First-principles data

Q: What does r2SCAN give for GaZn3Li3As4 [P-43m]?
A: The calculated minimum direct band gap is 0.93 eV.